According to SevenNet-l3i5 (machine-learned potential), Zr substituting for U in UFe2P2 (I4/mmm) (1 in 5) has a substitution energy of -0.6 eV.